r2SCAN gives the (100) surface of Li2Sn5 in P4/mbm (10.2 Å film) a density of states within about 0.2 eV of the Fermi level of 0.403 states/eV per atom.
PBE gives the (110) PbGe surface in No. 216 (11.4 Å film) (remark: doubtful) a density of states within about 0.2 eV of the Fermi level of 0.268 states/eV per atom.
r2SCAN predicts that the (110) IrCo<sub>2</sub>Ni surface in No. 47 (4.2 Å film) (remark: not the ground state) has a density of states within about 0.2 eV of the Fermi level of 1.059 states/eV per atom, a spin polarisation near the Fermi level of -58.45 % and a largest spin moment on one atom of 2.102 μB.
LDA predicts that TaMn in No. 65 has a density of states within about 0.2 eV of the Fermi level of 1.122 states/eV per atom, a mean Fermi velocity of 3.611 10⁵ m/s, a spin polarisation near the Fermi level of 24.82 % and a largest spin moment on one atom of 0.450 μB.
LDA predicts that TiP-type ZrAs has a density of states within about 0.2 eV of the Fermi level of 0.305 states/eV per atom.
PBEsol gives the (10-10) surface of Ti3CN2 in P-3m1 (10.5 Å film) a density of states within about 0.2 eV of the Fermi level of 0.410 states/eV per atom.
LDA gives the (010) surface of TiMo in Cmmm (6.9 Å film) a density of states within about 0.2 eV of the Fermi level of 1.190 states/eV per atom.
r2SCAN predicts that the (010) PtNiGeSi surface in No. 11 (7.2 Å film) has a density of states within about 0.2 eV of the Fermi level of 0.525 states/eV per atom.